HSE06 with spin–orbit coupling run on interface of Al0.1875Ga0.8125As0.3125Sb0.6875 with InAs on a (001) InAs substrate finished: electron barrier from the first layer into the second = -0.754 eV, hole barrier from the first layer into the second = 0.434 eV, calculated first layer's gap = 0.620 eV, calculated second layer's gap = 0.300 eV
r²SCAN+rVV10 run on RuAl(110)/ErMg(110) stack, lattice match 2 finished: work of separation = 3.56 J/m², shortest distance across = 2.70 Å, contact potential = 0.944 eV
r²SCAN+rVV10 with HSE06 band edges run on Pnma Ca3AsN(100) on Fd-3m Si(110) finished: valence offset (film less substrate) = 0.417 eV, conduction offset (film less substrate) = 0.931 eV
r²SCAN run on Sr dissolved in Ag at 550 K finished: free energy of segregation to grain boundaries = -0.873 eV, segregation energy at the deepest site = -1.09 eV, volume added per dissolved atom = 18.2 Å³
r²SCAN+rVV10 with HSE06 band edges run on CaO2H2(0001)/hexagonal MoTe2(0001) heterostructure, lattice match 2 finished: valence offset (film less substrate) = -0.912 eV, conduction offset (film less substrate) = 4.02 eV
r²SCAN with HSE06 band edges run on α-FeSi2/GaAs(001) Schottky contact (remark: this method failed a lab check: a barrier's change between two contacts on one III–V crystal; this method failed a lab check: a barrier's change between two nitrides or other such compounds on Si or Ge) finished: electron barrier = 0.843 eV, hole barrier = 0.382 eV
r²SCAN+rVV10 with HSE06 band edges run on CaSb2O6(10-12)/SrMoO4(001) heterostructure, lattice match 2 finished: valence offset (film less substrate) = 0.0967 eV, conduction offset (film less substrate) = -0.281 eV
r²SCAN+rVV10 run on Sn(100)/ε-TaN-type TaN(10−11) finished: work of separation = 1.78 J/m², work of adhesion (at most twice the metal's surface energy) = 1.19 J/m², contact angle = 0 degrees, spacing = 1.94 Å
HSE06 with spin–orbit coupling run on interface of AlP0.3125Sb0.6875 with In0.9375Al0.0625P on a (110) InP substrate finished: electron barrier from the first layer into the second = -0.407 eV, hole barrier from the first layer into the second = 0.608 eV, calculated first layer's gap = 1.27 eV, calculated second layer's gap = 1.47 eV
r²SCAN+rVV10 run on Pd20Te7(01-12)/FeSi2(110) stack finished: shortest distance across = 2.29 Å, interface dipole = -0.159 eV
r²SCAN+rVV10 run on ZnAl2S4(100)/NaScO2(10-14) stack finished: work of separation = 0.551 J/m², shortest distance across = 1.80 Å, interface dipole = 2.62 eV
r²SCAN+rVV10 run on P63/mmc C(0001) on P63/mmc WSe2(0001) finished: shortest distance across = 3.56 Å, interface dipole = -0.222 eV